First-principles data

Q: What does GGA-PBEsol give for Sr3BiS4 (I4/mmm)?
A: The atomic volume is 26.4 Å³/atom.

Task: estimate the PET-MAD-S 1.6 (machine-learned potential) result for tetragonal Zr2InGa (P4/mmm).
Answer: atomic volume 20.3 Å³/atom